Computed values

[optB88-vdW//rev-vdW-DF2] CH₂CH₂OH on Mo(110) in the presence of preadsorbed EtCp (2.3 ligands/nm²), 1.75 nm² surface supercell (remark: the same calculation in rev-vdW-DF2 missed its lab check on clean surfaces; the clean surface was searched harder than the layer; the clean surface's cell may differ in width): change in adsorption energy relative to the clean surface (positive = weaker binding) = 0.84 eV
[RPBE//rev-vdW-DF2] Ir(CH₂CHCH₂)(CO)₃ on Ir(111) with 7.4 preadsorbed O atoms per nm², 1.61 nm² surface supercell (remark: the same calculation in rev-vdW-DF2 missed its lab check on clean surfaces; a ligand is bound by another atom than usual; an adsorbed state may be short-lived; a bond is so stretched that an adsorbate may be little more than its pieces; it may split as it lands): change in adsorption energy relative to the clean surface (positive = weaker binding) = 1.61 eV
[RPBE//rev-vdW-DF2] Al(ads) on Ru(0001) predosed with Al to 13.2 atoms per nm², 1.59 nm² surface supercell (remark: the same calculation in rev-vdW-DF2 missed its lab check on clean surfaces; the surface itself rearranges; the search may have missed a lower arrangement of the layer; the clean surface's cell may differ in width): change in adsorption energy relative to the clean surface (positive = weaker binding) = -0.11 eV
[r2SCAN+rVV10//rev-vdW-DF2] atomic I adsorbed on Ni/Si-terminated NiSi(111) precovered with 1.9 acac per nm², 1.54 nm² cell, acac: acetylacetonate (remark: the same calculation in rev-vdW-DF2 missed its lab check on clean surfaces; the clean surface's cell may differ in width): change in adsorption energy relative to the clean surface (positive = weaker binding) = -0.01 eV
[r2SCAN+rVV10//rev-vdW-DF2] Rh(Me-amd)(CO)2 adsorbed on Rh(111) precovered with 10.2 Si per nm², 1.57 nm² cell, Me-amd: N,N'-dimethylacetamidinate (remark: the same calculation in rev-vdW-DF2 missed its lab check on clean surfaces; the surface itself rearranges; a ligand is bound by another atom than usual; the slab's lower magnetic state isn't used; it binds differently on the clean surface): change in adsorption energy relative to the clean surface (positive = weaker binding) = 0.05 eV
[optB88-vdW//rev-vdW-DF2] AlH(CH₃) on the Al/Sc-terminated (111) surface of Al₃Sc at an initial CH₃ coverage of 8.6 nm⁻², 1.16 nm² surface supercell (remark: the same calculation in rev-vdW-DF2 missed its lab check on clean surfaces; the layer rearranges into a higher form than its reference, and a lower one may exist; an adsorbed state may be short-lived): change in adsorption energy relative to the clean surface (positive = weaker binding) = 1.52 eV
[rev-vdW-DF2] SiH2I2 adsorbed on Ni-terminated δ-Ni2Si(100) (axes b < a < c) precovered with 5.7 CO per nm², 1.05 nm² cell (remark: this method missed its lab check on clean surfaces; the layer rearranges into a higher form than its reference, and a lower one may exist; it may split as it lands; an adsorbate has partly split; an adsorbed state may be short-lived): change in adsorption energy relative to the clean surface (positive = weaker binding) = 0.98 eV
[r2SCAN+rVV10//rev-vdW-DF2] Si₃H₈ adsorbed on an IrSi(011) slab (axes b < a < c), Si-terminated and precovered with 7.6 Si per nm², 1.57 nm² surface supercell (remark: the same calculation in rev-vdW-DF2 missed its lab check on clean surfaces; an adsorbed state may be short-lived; it may split as it lands; it binds differently on the clean surface): change in adsorption energy relative to the clean surface (positive = weaker binding) = 0.10 eV